First-principles data

- Hf₂TiWO₈ [Pmmm], +2.4% [100] uniaxial strain: GGA-PBEsol lattice parameter a 3.142 angstrom, lattice parameter b 6.660 angstrom, length of lattice vector c 6.728 angstrom, mass density 8.452 g/cm³, average nearest-neighbor distance 2.021 angstrom, minimum first-shell distance around O 1.991 angstrom
- Ba2AgAuSb2 [P-6m2], on the lattice of Ba2AgAuBi2: revPBE (remark: doubtful) DOS near E_F (about ±0.2 eV) 0.032 states/eV per atom